Computed values

compound & symmetry & theory & result \\
\hline
K2SnBi & No. 57 & r2SCAN+rVV10 & mean Bader basin volume (K) 24.0 Å³; mean Bader basin volume (Sn) 42.8 Å³; mean Bader basin volume (Bi) 54.9 Å³ \\
hexagonal CsMgPO4·6H2O & - & r2SCAN+rVV10 shifted to the HSE06 gap & refractive index at long wavelengths 1.51; electronic permittivity 2.28; refractive index at 589 nm 1.52; birefringence at long wavelengths 0.010; birefringence at 589 nm 0.010; Abbe number 82 \\